DFT results

We ran r²SCAN on BaAgAu₂Sn (I-4m2) and found that its ΔEf is -0.52 eV per atom.